Calculated properties

At the HISS level, a Si dangling bond (backed by three Si) with added H near the interface of SiO2 on Si0.75Ge0.25(001) strained to Si (0.8 Å into the Si0.75Ge0.25 from interface 2) (remark: one site in one model; shallow levels aren't counted; a lower structure may be missing) shows a stable charge state for EF from EV to EC in Si0.75Ge0.25 of 0.00 e.